First-principles data

r2SCAN meta-GGA predicts that Ca6IrPt (P-31c, No. 163) has an optical absorption per unit volume of a small spherical particle in water between 400 and 700 nm of 43 μm²/μm³ and an optical absorption per unit volume of a small spherical particle in water between 700 and 1350 nm of 7.3 μm²/μm³. r2SCAN meta-GGA predicts that MoSi (Cmcm, No. 63) has an optical absorption per unit volume of a small spherical particle in water between 400 and 700 nm of 11 μm²/μm³ and an optical absorption per unit volume of a small spherical particle in water between 700 and 1350 nm of 4.7 μm²/μm³. r2SCAN meta-GGA predicts that CaNi2Si (P63/mmc) has an optical absorption per unit volume of a small spherical particle in water between 400 and 700 nm of 27 μm²/μm³ and an optical absorption per unit volume of a small spherical particle in water between 700 and 1350 nm of 5.5 μm²/μm³. r2SCAN meta-GGA predicts that HfTiPd4Zn2 (P4/mmm) has an optical absorption per unit volume of a small spherical particle in water between 400 and 700 nm of 18 μm²/μm³ and an optical absorption per unit volume of a small spherical particle in water between 700 and 1350 nm of 7.7 μm²/μm³.